Simulation summary

MnAl$_{2}$GeO$_{6}$ (R3, #146) by MACE-MPA-0 (machine-learned potential) → bulk modulus 201 GPa
Sc-Zn-In compound ScZnIn$_{2}$ (P4/mmm, #123) by MACE-MPA-0 (machine-learned potential) → bulk modulus 61 GPa
Sc-Cd-In compound Sc$_{3}$Cd$_{2}$In (P4/mmm, #123) by BEEF-vdW → bulk modulus 64 GPa
SrCaCd2O4 (I4/mmm) by PET-OMat-S (machine-learned potential) → bulk modulus 87 GPa
Tl2Te (P-3m1) by DFT (PBEsol) → bulk modulus 23 GPa
VPtSe2Te2 (P-3m1) by rVV10 → bulk modulus 46 GPa
LiSc4Ru2 (R-3m) by DFT (PBEsol) → bulk modulus 95 GPa
Sr4Pd3Sn (Pmm2) by PET-OMat-S (machine-learned potential) → bulk modulus 32 GPa
calcium zinc germanide Ca$_{2}$ZnGe (Fm-3m, #225) by AM05 → bulk modulus 43 GPa
zirconium titanium nickel silicide ZrTiNi$_{2}$Si$_{2}$ (P-4m2, #115), cell parameters taken from ZrTiPt$_{2}$Si$_{2}$ by r2SCAN meta-GGA → bulk modulus 73 GPa
IrNiSi (P4/nmm) by DFT (PBEsol) → bulk modulus 263 GPa
Cu-Mn-Ga compound Cu$_{2}$MnGa (Fm-3m, #225) by MACE-MPA-0 (machine-learned potential) → bulk modulus 113 GPa
Sc-Pb compound Sc$_{3}$Pb$_{7}$ (Cmmm, #65) by DFT (PBEsol) → bulk modulus 59 GPa
Ag-Co-Cu compound Ag$_{2}$Co$_{5}$Cu (Cmmm, #65) by DFT-LDA → bulk modulus 208 GPa
BaMgPH (P4/nmm, #129) by HSE06 hybrid DFT → bulk modulus 42 GPa
MgY$_{2}$SiN$_{4}$ (I-42m, #121) by r2SCAN meta-GGA → bulk modulus 128 GPa
Pd-Cu-Ni-In compound Pd$_{4}$CuNiIn$_{6}$ (I4/mmm, #139) by DFT (PBEsol) → bulk modulus 131 GPa
Ni-Cu-In compound Ni$_{2}$CuIn (P4/mmm, #123) by r2SCAN meta-GGA → bulk modulus 161 GPa
SrLiTeF (P4/nmm, #129) by PBEsol+D3 → bulk modulus 47 GPa
Mn-V-Ga compound Mn$_{2}$VGa$_{3}$ (P4/mmm, #123) by PET-OMat-S (machine-learned potential) → bulk modulus 117 GPa
Pt-Zn-In compound Pt$_{2}$ZnIn$_{2}$ (P-3m1, #164), external pressure of 8 GPa by PET-MAD-S 1.6 (machine-learned potential) → bulk modulus 166 GPa
V5CrRu4 (P4/mmm) by r2SCAN meta-GGA → bulk modulus 267 GPa
hafnium molybdenum germanide Hf$_{2}$MoGe$_{2}$ (P4/mbm, #127) by PET-OMat-S (machine-learned potential) → bulk modulus 157 GPa
NbMoSi$_{2}$C$_{4}$ (P3m1, #156) by DFT (PBEsol) → bulk modulus 210 GPa
Ba3Lu2O6 (I4/mmm) by MACE-MPA-0 (machine-learned potential) → bulk modulus 86 GPa
BaMnZnF6 (P312) by MACE-MPA-0 (machine-learned potential) → bulk modulus 55 GPa
copper zirconium tin selenide Cu$_{4}$ZrSnSe$_{6}$ (Cm, #8) by MACE-MPA-0 (machine-learned potential) → bulk modulus 51 GPa
Y-Hg-In compound Y$_{2}$Hg$_{2}$In (P4/mbm, #127) by PET-OMAD-S (machine-learned potential) → bulk modulus 67 GPa
Ta-Fe compound Ta$_{3}$Fe (Pm-3n, #223) by HISS → bulk modulus 247 GPa
CuCo3Al2 (P4/mmm) by MACE-MPA-0 (machine-learned potential) → bulk modulus 182 GPa
ordered CdSe$_{0.2}$Te$_{0.8}$ (I-4, #82) by PET-MAD-S 1.6 (machine-learned potential) → bulk modulus 39 GPa
C$_{10}$H$_{8}$BF$_{2}$N$_{2}$ (P-1, #2) by PET-MAD-S 1.6+D3(BJ) (machine-learned potential) → bulk modulus 10 GPa